{"compound": "SrAsF5", "space_group": "Pbcm", "method": "hybrid DFT (HSE06)", "calculated energy gap [eV]": 6.84}
{"compound": "Sr(VO)2(PO4)2", "space_group": "Fdd2", "method": "r2SCAN+U", "formation energy from the elements [eV/atom]": -2.73}
{"compound": "AlGeTe", "space_group": "R-3m", "system": "(0001) surface", "method": "r2SCAN+rVV10", "ionisation energy [eV]": 5.02}
{"compound": "murdochite-type Ni6MnO8", "space_group": "Fm-3m", "method": "r2SCAN+U", "crystallographic density Dx [g/cm³]": 6.14, "E_compound − E_competing phases [meV/atom]": 1}
{"compound": "Sr2ZnMoO6", "space_group": "I4/m", "method": "AFQMC on cohesion (against r2SCAN)", "AFQMC correction to E_coh [eV/atom]": -0.04}
{"compound": "Zr5Al3N (10-12) surface", "space_group": "P6_3/mcm", "method": "DFT-LDA", "surface energy γ [J/m^2]": 2.08}
{"compound": "AgMg2GaS4 (1 0 2) surface", "space_group": "I-42m", "method": "DFT (r2SCAN)", "surface energy γ [J/m^2]": 0.60}
{"compound": "C36 HfZn2 (10-10) surface", "space_group": "P6_3/mmc", "method": "DFT (r2SCAN)", "surface energy γ [J/m^2]": 1.81}